Simulation summary

SevenNet-l3i5+D3(BJ) (machine-learned potential) gives GaAsSiTe (P3m1) an E_form of -0.14 eV/atom.

r²SCAN predicts that chalcopyrite CdSnP2 (I-42d) has a cell volume per atom of 25.5 A^3/atom.

PET-OMAD-S (machine-learned potential) gives CdZn2S3 (P3m1) (+0.8% biaxial strain in the (11-20) plane) an E_strained − E_unstrained of 1.058 meV/atom and a mean in-plane normal stress in the tension-positive convention of 0.995 GPa.

MACE-MPA-0 (machine-learned potential) predicts that ordered Mg0.8Hg0.2Se0.4Te0.6 (Imm2) has a shear modulus (VRH average) of 14.58 GPa, a VRH Young's modulus of 38.84 GPa, a Voigt-Reuss-Hill Poisson ratio ν_VRH of 0.332, a v_L (polycrystal) of 3.644 km s⁻¹, a shear sound speed (polycrystalline) of 1.828 km s⁻¹ and a Debye temperature from elastic constants of 192.4 K.